Simulation summary

wurtzite ZnO(10-10) fluorinated to 11.9 F/nm², surface Zn atom (bonded to O and 2 F, and to O of the adsorbate; 0.9 Å below the adsorbate-free surface's top heavy atom) beside intact adsorbed MeOH, at a coverage of 0.75/nm²
functional: r2SCAN+rVV10
remark: the surface is metastable, as it has a lower form
d_Zn-O: 1.91 Å
shortest Zn–F bond length: 2.00 Å
Zn-F bond length (max): 2.06 Å
Zn–O bond length to the adsorbate: 2.02 Å

o-hafnium(IV) oxide [Pca21], Mg_Hf–Si_Hf complex, charge -3, spin 1/2, about C1 symmetry, nucleus: O with 1 Si at 1.70 Å and 2 Hf at 2.08 to 2.23 Å, 1.7 Å from the atom with the most spin
functional: hybrid DFT (HSE06)
remark: the electron may be partly the host's own
smallest-magnitude principal value of the ¹⁷O hyperfine tensor: -36.6 MHz
¹⁷O principal hyperfine coupling constant (middle by magnitude): -37.1 MHz
¹⁷O principal hyperfine coupling constant (largest in magnitude): -57.3 MHz
core contribution to the ¹⁷O Fermi contact term: 4.52 MHz

clean Mo(110) surface, band of the antisymmetric C-H stretch of CH3 bonded to Si (2 modes per cell) at the reacting site after the step SiHMe3 → SiMe3* + H*, computational cell 1.1 nm² in area
functional: DFT (PBEsol)
remark: not checked against measurements; the product may have lower forms
IR intensity per cell with the field normal to the surface: 1.7 km/mol

bixbyite In2O3 [Ia-3], Bi on In's site, C2-symmetric In site, charge +2, no free-carrier scattering, 1e20 defects/cm³
functional: HSE06 (partly with r2SCAN force constants) + T-matrix and Boltzmann transport
remark: the same calculation in r2SCAN missed its lab check on dopants that give free carriers; the defect's scattering is probably a little low
lattice thermal conductivity reduction at room temperature: 8.5 %
excess thermal resistivity at room temperature: 7.3 m K/kW

zircon-type hafnium(IV) silicate, Y_Hf–V_O complex, charge 0, spin 1/2, about Cs symmetry, nucleus: Y with 7 O at 2.17 to 2.36 Å, part of the defect, 3.66 Å from the atom with the most spin
functional: DD-PBE0 on HSE06 geometries
remark: this charge is never the stable one
spin-up minus spin-down electron count in the atom's Voronoi cell: 0.065 electrons

Si3N4(0001) (β phase, NH2: 6.0 nm⁻², NH: 6.0 nm⁻²), Cl atom (in a molecule with no bond to the surface; bonded to Cl) of intact adsorbed Cl2, at a coverage of 0.67/nm²
functional: r2SCAN ΔSCF on r2SCAN+rVV10 geometries
remark: not checked against measurements
ΔBE_initial(Cl 2p3/2) vs Cl bonded to Cl in gas-phase Cl2: -2.96 eV

nickel monosilicide [Pnma], substrate-free layer, 1.28 nm thick, parallel to the (100) plane, 20 atomic planes, both surfaces ending in Si 0.87 Å above the adjacent Ni plane as cut, ordered F overlayer adsorbed on the upper surface at a coverage of 5.4 atoms nm⁻²
functional: PBEsol on rescaled r2SCAN geometries
remark: this method missed its lab check on elements' work functions
work function Φ averaged over both faces: 5.38 eV

dimerized Ge(100)-(2×1) with one terminal Ge-Br bond per dimer atom, etch step (*Ge)2(*GeBr)GeBr + H(g) → (*Ge)(*GeBr)GeHBr + *Ge• (H• breaking the Ge-Ge back bond), simulation box with 1.28 nm² in-plane area
functional: r2SCAN+rVV10
remark: not checked against measurements
adsorption energy ΔE_ads of the unreacted species (more negative = more strongly bound): -0.09 eV
E(product) − E(separated reactants): -0.93 eV

cluster of 3 Sb atoms on Ru(0001) precovered with 0.25 ML of O at hcp sites in a (2×2) pattern, most stable structure located, not reacted with the substrate
functional: DFT (PBEsol)
remark: the same calculation in r2SCAN+rVV10 missed its lab check; rests on an intact structure that is metastable against reacting with the surface
adatom detachment energy (one atom, final state an isolated adatom): 0.14 eV

rhombohedral LaAlO3 [R-3c], interstitial Ca, in the lowest form on its migration path
functional: hybrid DFT (HSE06)
remark: rough, as the host's stress is far from linear; a rival form or path lies close; not checked against measurements
charge-state +2 relaxation volume, Fermi level pinned to the valence band edge: 25.2 Å3
relaxation volume (charge state +2, electron reservoir at the CBM): 22.2 Å3

ZrO2 (polar orthorhombic, No. 29) doped with Mg and Nb on 6.25% and 12.5% of the cation sites respectively, all stresses relaxed to zero, one SQS model Zr26Nb4Mg2O64, homogeneous (not domain-wall) switching with polar and spacer layers swapped
functional: r2SCAN+rVV10
remark: not checked against measurements
ΔE(reversed − initial), same dopant site occupancy: 0.7 meV per formula unit
Psp (half the switching charge along c): 52.7 μC/cm²

reactant complex of the gas-phase abstraction Ru(C6H6)(chd) + Br → Ru(cyclo[CH2CHCHCHCHCH])(C6H6) + HBr, doublet; chd: 1,3-cyclohexadiene
functional: r2SCAN-D4//ωB97X-D3(BJ)
remark: not checked against measurements
enthalpy at 298 K with respect to the infinitely separated reactants: -133.5 kJ mol⁻¹

β-ZrF4(100) with one added ZrF4 unit, ligand transfer F* + SiCl4 → Cl* + SiFCl3, which hands Cl to the added Zr atom (originally bonded to 6 F; already with 1 Cl in place of as many F), periodic surface cell, 1.54 nm² in area
functional: r2SCAN+rVV10
d(Cl–Zr) of the new bond in the product: 2.34 Å

clean monoclinic ZrO2(-111) substrate after CF3 adsorption, coverage 0.75 per nm², reacted: split into CF (on O) and 2 × F (on Zr), 2 C-F bonds opened
functional: RPBE-D3//r2SCAN+rVV10
remark: not checked against measurements; other products may be lower
reactive adsorption energy from the gas (negative if exothermic): -2.51 eV

AlN(10-10) surface without adsorbates, reaction GaCl3(g) → GaCl2* + Cl* (dissociative adsorption; GaCl2 goes to the N atom and Cl to the Al atom) at two top atoms that face each other across a trough (bare Al and bare N), slab model with a 1.23 nm² lateral cell
functional: HSE06-D3(BJ)//r2SCAN+rVV10
remark: not checked against measurements
E_ads of the unreacted molecule (negative = bound): -4.26 eV

post-reaction adduct of the vapor-phase protonolysis PtF6 + (CH3)3CNH2 → Pt((CH3)3CNH)F5 + HF, 2S+1 = 3
functional: PBE0-D3(BJ)//ωB97X-D3(BJ)
remark: not checked against measurements; strong spin-orbit coupling is left out
enthalpy at 298 K with respect to the infinitely separated reactants: -287.7 kJ mol⁻¹